When Zr2CrIn (P4/mmm, #123) is calculated with r2SCAN, the average interband dielectric loss factor ε″ over the 800–2500 nm band is 23. We ran r2SCAN on ScZr3P4 (P2/c, #13) and found that its average interband dielectric loss factor ε″ over the 800–2500 nm band is 15. When BaAu10Sb (Pmmm, #47) is calculated with r2SCAN, the average interband dielectric loss factor ε″ over the 800–2500 nm band is 39. When CaYCo4P4 (P4/mmm, #123) is calculated with r2SCAN, the average interband dielectric loss factor ε″ over the 800–2500 nm band is 21. We ran r²SCAN+rVV10 on Y6GeTe2Se3 (C2/m, #12) and found that its average interband dielectric loss factor ε″ over the 800–2500 nm band is 18. We ran r2SCAN on Ti4GeC2Sb (P-6m2, #187) and found that its average interband dielectric loss factor ε″ over the 800–2500 nm band is 33. When ZrNbB3 (Cmcm, #63) is calculated with r2SCAN, the average interband dielectric loss factor ε″ over the 800–2500 nm band is 34. When YSc3Al8 (P3m1, #156) is calculated with r2SCAN, the average interband dielectric loss factor ε″ over the 800–2500 nm band is 36. We ran r2SCAN on ScHfAu2Ga2 (P-6m2, #187) and found that its average interband dielectric loss factor ε″ over the 800–2500 nm band is 24. When GdTl (P4/mmm, #123) is calculated with r2SCAN, the average interband dielectric loss factor ε″ over the 800–2500 nm band is 27. When Pt2Ga2Al (P-3m1) is calculated with r2SCAN, the average interband dielectric loss factor ε″ over the 800–2500 nm band is 13. When YAl2 (P6_3/mmc, #194) is calculated with r2SCAN, the average interband dielectric loss factor ε″ over the 800–2500 nm band is 39. When CaTa2Al4 (I4/mmm) is calculated with r2SCAN, the average interband dielectric loss factor ε″ over the 800–2500 nm band is 33. When Y7S8 (Fm-3m, #225) is calculated with r2SCAN, the average interband dielectric loss factor ε″ over the 800–2500 nm band is 5.2. When Sc6NiZn5 (Cmmm, #65) is calculated with r2SCAN, the average interband dielectric loss factor ε″ over the 800–2500 nm band is 16. We ran r2SCAN on SrMgIn2Al (I-4m2, #119) and found that its average interband dielectric loss factor ε″ over the 800–2500 nm band is 20. When LiPrGe2 (Pnma, #62) is calculated with r2SCAN, the average interband dielectric loss factor ε″ over the 800–2500 nm band is 19. When HfTi2AlN (Cmcm) is calculated with r2SCAN, the average interband dielectric loss factor ε″ over the 800–2500 nm band is 24. When Ti4InC2Te (P-6m2, #187) is calculated with r2SCAN, the average interband dielectric loss factor ε″ over the 800–2500 nm band is 35. When Sc5SbTe4 (I4/m, #87) is calculated with r²SCAN+rVV10, the average interband dielectric loss factor ε″ over the 800–2500 nm band is 5.0. When Sc6Ru5Zn (Immm, #71) is calculated with r2SCAN, the average interband dielectric loss factor ε″ over the 800–2500 nm band is 35. We ran r2SCAN on BiSc4TeSe2 (P2/m) and found that its average interband dielectric loss factor ε″ over the 800–2500 nm band is 16. When Ca2Pd5Au12 (R-3m, #166) is calculated with r2SCAN, the average interband dielectric loss factor ε″ over the 800–2500 nm band is 26. We ran r2SCAN on MgZrGa (I4/mmm, #139) and found that its average interband dielectric loss factor ε″ over the 800–2500 nm band is 25. We ran r2SCAN on ScRh4CuIn2 (P4/mmm, #123) and found that its average interband dielectric loss factor ε″ over the 800–2500 nm band is 28. We ran r2SCAN on Ba3Zn2Al4 (C2/m, #12) and found that its average interband dielectric loss factor ε″ over the 800–2500 nm band is 28. When Ba3In4Bi4 (Immm) is calculated with r²SCAN+rVV10, the average interband dielectric loss factor ε″ over the 800–2500 nm band is 27. We ran r2SCAN on LaNiGa (Pnma, #62) and found that its average interband dielectric loss factor ε″ over the 800–2500 nm band is 35. When Th2RuB10 (Pbam, #55) is calculated with r2SCAN, the average interband dielectric loss factor ε″ over the 800–2500 nm band is 21. When Sr2Ag3GaSn4 (P-4m2) is calculated with r2SCAN, the average interband dielectric loss factor ε″ over the 800–2500 nm band is 21. When ErCuPb (P6_3mc, #186) is calculated with r2SCAN, the average interband dielectric loss factor ε″ over the 800–2500 nm band is 13. When Mg4RhPd3 (R-3m, #166) is calculated with r2SCAN, the average interband dielectric loss factor ε″ over the 800–2500 nm band is 32.